o-HfO₂ (space group Pca2₁, orthorhombic), complex of a vacant hafnium site and fluorine incorporated on the oxygen sublattice (VHf–FO) / DFT-HSE06 (remark: the host may rearrange around F_O–v_Hf(0); F_O–v_Hf can rearrange into a lower defect) / net spin magnetic moment m_s at defect charge 0 1 μ_B
corundum (Al₂O₃), complex of silicon incorporated on the aluminum sublattice and hafnium incorporated on the aluminum sublattice (SiAl–HfAl) / DFT-HSE06 / net spin magnetic moment m_s at defect charge +2 0 μ_B / net spin magnetic moment m_s at defect charge 0 0 μ_B / net spin magnetic moment m_s at defect charge -2 0 μ_B
4H-CSi, complex of a vacant carbon site and chlorine incorporated on the carbon sublattice (VC–ClC) / DFT-HSE06 (remark: Cl_C–v_C(+4) may not be converged) / net spin magnetic moment m_s at defect charge +4 1 μ_B